compound  symmetry  functional  formation energy [eV per atom]
MgHg3STe3  Pmm2  PBEsol  -0.36